First-principles data

When Na2CN2 (C2/m) (+2% biaxial strain in the (001) plane) is calculated with r2SCAN, the hole effective mass (harmonic mean over directions) is 2.935 mₑ, the energy relative to the unstrained structure is 2.901 meV per atom and the average of the two in-plane principal stresses (tension taken as positive) is 1.715 GPa.